Simulation summary

When TiHfCN in P4/mmm ((001) biaxial strain, ε = -1%) is calculated with AM05, the density of states within about 0.2 eV of the Fermi energy is 0.270 states/eV per atom and the avg. Fermi velocity vF is 7.142 10⁵ m/s.
We ran DFT-PBE on Au9Ag2CuIn3 in P3m1 and found that its density of states within about 0.4 eV of the Fermi energy is 0.326 states/eV per atom.
We ran revPBE on RuCo2NiSi8 in C2/m ((010) biaxial strain, ε = +0.5%) and found that its volume per atom is 13.8 Å³ per atom.
We ran rSCAN on Pt2Co21B6 in Fm-3m and found that its density of states within about 0.4 eV of the Fermi energy is 0.948 states/eV per atom, its near-EF spin polarization is -63.95 % and its maximum site-projected spin moment is 2.022 μB.